{"formula": "amorphous InGaZnO4 of low density (5.24 g/cm³)", "case": "In atom (neighbours O at 2.03, 2.03, 2.13, 2.14 and 2.63 Å; nearest metal In at 3.36 Å; 5.6 Å from the defect) at an O vacancy holding one H (charge 0; as H on metal; the missing O was bonded to 2 Ga and 1 Zn; nearest metals Ga at 1.8 Å, Ga at 1.8 Å, In at 3.0 Å, Zn at 3.1 Å and Zn at 4.0 Å)", "xc": "HSE06 on r2SCAN geometries", "remark": "not checked against measurements; a learned potential made the glass; this method's Ga and In couplings were 30 to 70% too small in two measured radicals; the isotropic part lacks core polarization; this form is never the stable one in HSE06", "Fermi contact term for ¹¹⁵In [MHz]": 37.1, "principal hyperfine parameter Aii of ¹¹⁵In (smallest in magnitude) [MHz]": 35.8, "¹¹⁵In HFCC (intermediate-magnitude principal component) [MHz]": 36.5, "A_max(¹¹⁵In) (hyperfine principal value of largest magnitude) [MHz]": 38.9}